Calculated properties

r2SCAN run on ScMg₂Hf [P4mm] finished: modulus of rigidity = 43.7 GPa, Young's modulus = 105 GPa, Poisson ratio (ν) = 0.20, D_calc = 4.97 g/cm3, bulk modulus under hydrostatic loading = 58.2 GPa, universal anisotropy index A^U = 1.3
r²SCAN+rVV10 run on CrTiV₂O₁₀ [P4̄m2] finished: modulus of rigidity = 35.5 GPa, Young's modulus = 89.7 GPa, Poisson ratio (ν) = 0.26, D_calc = 3.41 g/cm3, bulk modulus under hydrostatic loading = 45.3 GPa, universal anisotropy index A^U = 2.6